Calculated properties

* α-cristobalite SiO2(101) with 2.4 OSiMe3 and 2.4 OH per nm², C atom (in a molecule with no bond to the surface; bonded to 3 H and C) of intact adsorbed EtOH, coverage 0.61 per nm²: r2SCAN+rVV10 (remark: one of several forms of this termination) d_C-H 1.09 Å, C-C bond distance 1.51 Å, height above the topmost non-hydrogen atom of the adsorbate-free surface 0.1 Å
* 2-cation-layer rutile (P42/mnm) TiO2(101) slab in vacuum, clean surface: HSE06 on r2SCAN+rVV10 geometries (remark: not checked against measurements) specific surface energy (mean of both faces) 0.97 J/m^2, unsigned vacuum potential jump ΔV_vac between opposite faces 0.00 eV
* non-crystalline In-Ga oxide of metal composition In:Ga = 2:1, O atom (bonded to 3 In; 2.98 Å from the defect) at an O vacancy (charge +2; the missing O was bonded to 1 In and 2 Ga; nearest metals Ga at 2.1 Å, In at 2.4 Å, Ga at 2.6 Å, In at 3.3 Å and In at 3.3 Å): HSE06 on r2SCAN geometries (remark: such values missed their lab check; a learned potential made the glass; the sign means little, as η is near 1) C_Q(¹⁷O) 4.87 MHz
* gas-phase oxidative addition Mo(CH2CHCH2)Cp(CO) + SiH2Cl2 → Mo(CH2CHCH2)(SiH2Cl)CpCl(CO): PBE0-D3(BJ)//ωB97X-D3(BJ) (remark: the same calculation in ωB97M-V missed its lab check on activation energies; part of the path wasn't followed, so the barrier may be higher) activation enthalpy ΔH‡ at 298 K for the singlet pathway from isolated reactants -33.1 kJ/mol
* AlPtLa (Pnma, orthorhombic), r2SCAN cell and atomic positions, with c > a > b: r2SCAN + Boltzmann transport with a constant mean free path (remark: not checked against measurements) orbital MR (B ⊥ I, Bλ = 100 T nm, three-axis average) 3.6 %, orbital MR (B ⊥ I, Bλ = 1000 T nm, three-axis average) 89 %, relative resistivity change from orbital motion in a longitudinal magnetic field, averaged over three axes at Bℓ = 100 T nm 1.8 %, relative resistivity change from orbital motion in a longitudinal magnetic field, averaged over three axes at Bℓ = 1000 T nm 31 %
* the reaction SiN(C(CH3)(NCH3))(CH3)* → Me-amd* + Si* on Ni-terminated δ-Ni2Si(100) (axes b < a < c), Me-amd: N,N'-dimethylacetamidinate: optB88-vdW//rev-vdW-DF2 (remark: the same calculation in rev-vdW-DF2 missed its lab check; the surface itself rearranges) energy barrier for the surface reaction from the adsorbed initial state 0.63 eV
* the gas-phase reaction ZrF3Cl → ZrF2Cl + F: a collision-limit estimate on PBE0-D3(BJ) (remark: not checked against measurements) log10(k∞,max/s⁻¹) at 200 °C -52.2, log10(k∞,max/s⁻¹) at 300 °C -40.1, log10(k∞,max/s⁻¹) at 400 °C -31.6
* the gas-phase dissociation GaMe3(CO) → GaMe2(CO) + CH3: PBE0-D3(BJ)//ωB97X-D3(BJ) (remark: not checked against measurements) bond strength (BDE, 0 K) 2.70 eV